With r2SCAN+rVV10, we obtain for As replacing N at the 180° (10-10) DW in wurtzite-phase AlN (the zigzag inversion boundary IDB*, charge 0, one defect per 185 Å² of wall) a shortest As bond length at the most stable site at the domain wall of 2.23 Å, an As Bader charge at the energetically favored wall site of -2.31 e, a shortest bond length of As in the energetically favored domain of 2.23 Å and an As Bader charge in the more stable domain of -2.31 e.